First-principles data

## non-crystalline SiO2 with 4.1 surface OH groups per square nanometer, reaction [C2H2N3]* + HfCp(NMe2)3 → NMe2* + [C2H2N3]Hf(C5H5)(NMe2)2 (HfCp(NMe2)3 = (cyclopentadienyl)tris(dimethylamido)hafnium) at a full inhibitor layer of 1,2,4-triazole (bound by triazole + OH* → C2H2N3* + H2O; 3.4 per nm²), 1.45 nm² supercell, gas pressure 10 Pa
transition-state theory on optB88-vdW//r2SCAN+rVV10 results
remark: not checked against measurements; a higher saddle may lie on the way; an unconfirmed saddle; one patch of a glass that a learned potential made; the slab has a lower form; with estimated vibrations
Arrhenius activation energy of the reaction from the adsorbed state (250 °C): 0.38 eV
log10 of the rate constant of the reaction from the adsorbed state in s⁻¹ (250 °C): 7.6
log10 of the reaction probability per collision (250 °C): -1.6

## bare Ru(0001), reaction [C2H3O2]* + Ru(chd)(CO)3 → [C2H3O2]Ru(chd)(CO)2* + CO (Ru(chd)(CO)3 = tricarbonyl(1,3-cyclohexadiene)ruthenium) at a full inhibitor layer of acetic acid (bound by AcOH → C2H3O2* + ½ H2; 7.6 per nm²), 1.57 nm² cell, gas at 10 Pa
transition-state theory on rev-vdW-DF2//r2SCAN+rVV10 results
remark: not checked against measurements; an unconfirmed saddle; with estimated vibrations
Arrhenius activation energy of the reaction from the adsorbed state (250 °C): 2.26 eV
log10 of the rate constant of the reaction from the adsorbed state in s⁻¹ (250 °C): -11.5
log10 of the reverse rate constant in s⁻¹ (250 °C): 7.2
log10 of the reaction probability per collision (250 °C): -27.0

## non-crystalline HfO2 with 6.7 surface OH groups per square nanometer, reaction Hf(NMe2)4 → HfC8H24N4(H)* (in which the surface's O-H bond parts, with what it took from the surface in brackets; Hf(NMe2)4 = tetrakis(dimethylamido)hafnium) at a full inhibitor layer of aniline (bound by aniline + OH* → C6H6N* + H2O; 4.2 per nm²), less one molecule per cell,, 1.19 nm² supercell, gas pressure 10 Pa
transition-state theory on optB88-vdW//r2SCAN+rVV10 results
remark: not checked against measurements; from a constrained structure, not a true saddle; one patch of a glass that a learned potential made; with estimated vibrations
Arrhenius activation energy of the reaction from the adsorbed state (250 °C): 0.09 eV
log10 of the rate constant of the reaction from the adsorbed state in s⁻¹ (250 °C): 9.1
log10 of the reverse rate constant in s⁻¹ (250 °C): 12.0
log10 of the forward rate per site in s⁻¹, ignoring the reverse reaction (250 °C): 3.8

## amorphous Si3N4 surface with 4.3 NH2 nm⁻² and 4.3 NH nm⁻², reaction N-H* + SiPh(OMe)3 → N-SiPh(OMe)2* + MeOH (SiPh(OMe)3 = trimethoxy(phenyl)silane), 1.16 nm² supercell, gas pressure 10 Pa
transition-state theory on HSE06-D3(BJ)//r2SCAN+rVV10 results
remark: r2SCAN+rVV10 missed its lab check on sticking probabilities; its edge-sharing tetrahedra may be unusually reactive; one patch of a glass that a learned potential made; the adsorbed and transition states count from slightly different forms of the surface; the slab has a lower form
Arrhenius activation energy of the reaction from the adsorbed state (250 °C): 1.20 eV
log10 of the rate constant of the reaction from the adsorbed state in s⁻¹ (250 °C): -0.7

## bare Cu(111), reaction SiMe2(NMe2)2 → C6H17N2Si* + H* (by C-H scission; SiMe2(NMe2)2 = bis(dimethylamino)dimethylsilane), 0.88 nm² cell, gas at 10 Pa
transition-state theory on r2SCAN+rVV10 results
remark: this method missed its lab check on sticking probabilities
Arrhenius activation energy of the reaction from the adsorbed state (250 °C): 0.96 eV
log10 of the prefactor of the reaction from the adsorbed state in s⁻¹ (250 °C): 14.9
log10 of the rate constant of the reaction from the adsorbed state in s⁻¹ (250 °C): 5.6
log10 of the reverse rate constant in s⁻¹ (250 °C): 9.9
log10 of the reaction probability per collision (250 °C): -3.8

## clean W(110) surface, reaction HfCp(NMe2)3 → C11H22HfN3* + H* (by C-H scission; HfCp(NMe2)3 = (cyclopentadienyl)tris(dimethylamido)hafnium) at a full inhibitor layer of 1,2,4-triazole (bound by triazole → C2H3N3*; 2.7 per nm²), less one molecule per cell,, 1.48 nm² supercell, gas pressure 10 Pa
transition-state theory on optB88-vdW//r2SCAN+rVV10 results
remark: not checked against measurements; with estimated vibrations
Arrhenius activation energy of the reaction from the adsorbed state (250 °C): 0.49 eV
log10 of the rate constant of the reaction from the adsorbed state in s⁻¹ (250 °C): 8.4
log10 of the reverse rate constant in s⁻¹ (250 °C): 0.8
log10 of the reaction probability per collision (250 °C): 0.0

## non-crystalline Al2O3 with 7.2 surface OH groups per square nanometer, reaction [C5H7O2]* + Ru(tmm)(CO)3 → [C5H7O2]Ru(tmm)(CO)2* + CO (Ru(tmm)(CO)3 = tricarbonyl(trimethylenemethane)ruthenium) at a full inhibitor layer of acetylacetone (enol) (bound by Hacac + OH* → C5H7O2* + H2O; 3.6 per nm²), 1.11 nm² supercell, gas pressure 10 Pa
transition-state theory on optB88-vdW//r2SCAN+rVV10 results
remark: not checked against measurements; an unconfirmed saddle; one patch of a glass that a learned potential made; the slab has a lower form; with estimated vibrations
Arrhenius activation energy of the reaction from the adsorbed state (250 °C): 1.60 eV
log10 of the rate constant of the reaction from the adsorbed state in s⁻¹ (250 °C): -3.4
log10 of the reverse rate constant in s⁻¹ (250 °C): 10.1
log10 of the reaction probability per collision (250 °C): -15.1

## clean Mo(110) surface, reaction HfCl4 → HfCl3* + Cl* at a full inhibitor layer of aniline (bound by aniline → C6H6N* + ½ H2; 2.6 per nm²), less one molecule per cell,, 1.54 nm² supercell, gas pressure 10 Pa
transition-state theory on r2SCAN+rVV10 results
remark: not checked against measurements; with estimated vibrations
Arrhenius activation energy of the reaction from the adsorbed state (250 °C): 0.29 eV
log10 of the prefactor of the reaction from the adsorbed state in s⁻¹ (250 °C): 13.1
log10 of the rate constant of the reaction from the adsorbed state in s⁻¹ (250 °C): 10.3
log10 of the reverse rate constant in s⁻¹ (250 °C): 9.1
log10 of the forward rate per site in s⁻¹, ignoring the reverse reaction (250 °C): 4.1